## wurtzite GaN (P63mc), Be on Ga's site next to F on N's site, charge -1, C1 but nearly Cs symmetry, local vibrational mode: the 2nd highest of 4, in a phonon gap
r2SCAN results
KE(defect Be)/KE(mode): 0.27
fractional contribution to the mode's kinetic energy from the larger contributor of 2 nitrogen atoms 1.75 Å from the defect's beryllium: 0.25
fractional contribution to the mode's kinetic energy from the smaller contributor of 2 nitrogen atoms 1.75 Å from the defect's beryllium: 0.23
normalized kinetic energy distribution (KED) weight in the mode for a neighboring N atom 1.83 Å away from the defect's Be: 0.04
angle of the mode eigenvector to the crystallographic c axis at the defect's beryllium atom: 88 °